Simulation summary

NiVSi2O7 (P1, triclinic) was studied in r2SCAN+U, where its calculated band gap equals 1.44 eV.
Within r2SCAN+rVV10, CuCrSnS3 (Pnma, orthorhombic) is found to have an E_form of -0.62 eV/atom.
Within r²SCAN, Na9Sr(CN2)5(N3) (P4/mmm) is found to have a theoretical density of 2.27 g/cm³, a decomposition energy (negative if stable) of 11 meV/atom and a cohesive energy of 4.56 eV/atom.
VReOs6 (P-6m2, hexagonal) was studied in GGA-PBEsol, where its shear elastic modulus equals 236 GPa and its tensile modulus equals 591 GPa.
The (30-1) surface of Mg2Sn2As3P (C2) was studied in r2SCAN+rVV10, where its E_surf equals 0.82 J/m^2.
Mo3B4 (Immm, orthorhombic) was studied in GGA-PBEsol, where its net spin moment equals 0.00 μB/atom.
Within r2SCAN+D4, germanium monosulfide (GeS) (Cmcm, orthorhombic) is found to have a shear elastic modulus of 19 GPa and a tensile modulus of 46 GPa.
Within r²SCAN, lanthanum tristannide (LaSn3) (Cmcm, orthorhombic) is found to have an E_form of -0.56 eV/atom. Experiment gives LaSn3 (AuCu3 type, Pm-3m) a formation enthalpy of -253 kJ/mol (298 K, calorimetry).